Computed values

| Compound | System | Functional | Longest C-O bond length within the adsorbate [Å] | Longest C-H bond length within the adsorbate [Å] |
|---|---|---|---|---|
| ruthenium acetylacetonate Ru(acac)3 on ruthenium (10-15) precovered with aluminum at 5.9 atoms/nm² | 1.69 nm² cell, acac: acetylacetonate | rev-vdW-DF2 | 1.46 | 1.16 |